Simulation summary

At the DFT-PBEsol level, Th2Zn (I4/mcm) shows a bulk modulus B_0 of 76 GPa.